Calculated properties

According to r²SCAN, Th3P4-type Hf$_{3}$N$_{4}$ has a shear modulus of 117 GPa and a Young's modulus of 297 GPa.